{"formula": "gaseous PdO(OH)⁺", "case": "triplet, cation of: hydroxooxopalladium", "xc": "PBE0-D3(BJ)//ωB97X-D3(BJ)", "remark": "the singlet is spin-contaminated, so the true gap may differ much", "singlet–triplet splitting ΔEST (singlet minus triplet, no ZPE) [eV]": 0.19}
{"formula": "gaseous TaCl(NMe2)⁺", "case": "triplet, cation of: chloro(dimethylamido)tantalum", "xc": "B2GP-PLYP-D3(BJ)//ωB97X-D3(BJ)", "remark": "the singlet is spin-contaminated, so the true gap may differ much; a ground state's spin is unsure", "singlet–triplet splitting ΔEST (singlet minus triplet, no ZPE) [eV]": 0.07}